First-principles data

Q: What does r²SCAN give for hafnium incorporated on the calcium sublattice in α-calcium difluoride (remark: the spin is unsure)?
A: The Hf site-projected magnetic moment inside the PAW augmentation sphere, defect charge 0 is 1.32 Bohr magnetons, the Hf site-projected magnetic moment inside the PAW augmentation sphere, defect charge -1 is 0.60 Bohr magnetons and the Hf site-projected magnetic moment inside the PAW augmentation sphere, defect charge -2 is 0.91 Bohr magnetons.